Calculated properties

Ga4S3Se2Te in Cm, monoclinic
functional: DFT (r2SCAN)
hole mass (harmonic mean over directions): 0.528 m_e
highest zone-centre vibration of the computed cell: 371.2 cm⁻¹

Pt3Ni2Au in P4/mmm, at 5 GPa
functional: hybrid DFT (HSE06)
remark: doubtful; without LO-TO splitting
highest zone-center phonon: 261 cm-1

N3Ta4 in I4/mmm, tetragonal, uniaxial [001] strain of +0.8%
functional: PET-OMat-S (machine-learned potential)
energy relative to the unstrained cell: 1.163 meV/atom
uniaxial stress, positive in tension: 3.926 GPa

MgNZr2 in R3m, rhombohedral
functional: PET-OMat-S (machine-learned potential)
elastic constant C44: 30.92 GPa
Poisson's ratio (Hill average): 0.268
longitudinal speed of sound in a polycrystal: 5.326 km/s
transverse speed of sound in a polycrystal: 2.998 km/s
elastic Debye temperature: 377.3 K